Calculated properties

Crystal & Symmetry & Method & Formation energy [eV/atom] \\
\hline
Sc2Si2O7 & P-1 & r2SCAN & -3.36 \\
Ag2 Hg1 Sn1 Te4 & P3m1 & r²SCAN+rVV10 & -0.08 \\